Calculated properties

* Mg₂Hf₂Pt₄Sb₃As (space group C2, no. 5): optB88-vdW (remark: doubtful: it includes the strain energy of another functional's geometry) energy of mixing from MgHfPt2Sb2 and MgHfPt2As2 in the I-42d structure 10.61 meV/atom